compound & symmetry & case & method & remark & surface energy [J/m2] \\
\hline
W6Mo(110) surface & No. 12 & 8.7-Å-thick slab & r2SCAN+SOC & doubtful: it includes the strain energy of another functional's geometry & 3.77 \\
CuAl2-type Ta2Ni(101) surface & - & 5.7-Å-thick slab & MACE-MPA-0 (machine-learned potential) & - & 2.44 \\